Simulation summary

| Crystal | System | Theory | Remark | PKa at 25 °C |
|---|---|---|---|---|
| solution-phase equilibrium [Sc(C₆H₅O₂)(H₂O)₆]²⁺ ⇌ [Sc(C₆H₄O₂)(H₂O)₄]⁺ + H⁺ + 2 H₂O (solvent: water) | ligand, in any protonation state: catecholate | PBE0-D3(BJ)/SMD//B3LYP-D4 with no outer waters and a literature proton hydration energy | the same calculation in ωB97M-V/SMD missed its lab check; the method's mean absolute error on like measurements is 4.1 log units | -2.6 |